First-principles data

We ran GGA-PBEsol on the (110) surface of B2 CoAl (space group Pm-3m) (6.0 Å film) and found that its surface energy σ is 2.5 J m⁻².

When the (110) surface of CsCl (space group Pm-3m) (11.2 Å film) is calculated with DFT-LDA, the surface energy σ is 0.2 J m⁻².

When α-aluminum (0 0 1) (d_slab = 8.1 Å) is calculated with RPBE, the surface energy σ is 0.9 J m⁻². Measurements on Al (Fm-3m) find a mean surface energy of 0.98 J/m² (crystal-vapor).

We ran GGA-PBE on a (11-20) slab of calcium aluminum lead silicide CaAl2PbSi (space group P3m1) (d_slab = 8.7 Å) and found that its surface energy σ is 0.5 J m⁻².

When the (010) surface of Ge3SSeTe (space group Cm) (10.0 Å film) is calculated with rev-vdW-DF2 (remark: doubtful: it includes the strain energy of another functional's geometry), the surface energy σ is 0.4 J m⁻².

We ran GGA-PBEsol on ordered Ba1.5Sr0.5Bi (1 0 0) (space group Immm) (d_slab = 8.0 Å) and found that its surface energy σ is 0.6 J m⁻².

When the (10-10) surface of Hf2CO (space group R-3m) (3.8 Å film) is calculated with GGA-PBE, the surface energy σ is 2.2 J m⁻².

We ran PET-MAD-S 1.6 (machine-learned potential) on LaSbTe (1 0 0) (space group P4/nmm) (d_slab = 4.4 Å) and found that its surface energy σ is 0.5 J m⁻².